Within DFT-HSE06, a vacancy–In defect pair (V_Ga–In_Ga) in wurtzite GaN (charge -1, spin 1, about Cs symmetry, nucleus: N with 2 Ga at 1.85 Å and 1 In at 2.04 Å, 3.3 Å from the atom with the most spin) is found to have a nitrogen-14 hyperfine interaction tensor eigenvalue closest to zero of 5.21 MHz, a principal component of A(¹⁴N) with the second-largest magnitude of 5.69 MHz, a principal ¹⁴N hyperfine coupling constant of largest magnitude of 12.8 MHz and a part of the ¹⁴N hyperfine constant a_iso due to core-electron spin polarization of -2.61 MHz.
A H–Ti defect pair (H_i–Ti_Al) in 2H-AlN (charge -1, spin 1/2, about Cs symmetry, nucleus: N with 3 Al at 1.85 to 1.86 Å and 1 Ti at 2.13 Å, 2.13 Å from the atom with the most spin) was studied in PBEsol on HSE06 geometries, where its isotropic part of the nitrogen-14 hyperfine tensor equals -2.37 MHz, its ¹⁴N dipolar HFCC A_dip (A∥ = A_iso + 2A_dip) equals 0.97 MHz, its ¹⁴N quadrupole coupling constant e²qQ/h equals -0.49 MHz and its net unpaired spin inside the atomic Voronoi polyhedron equals 0.029 electrons.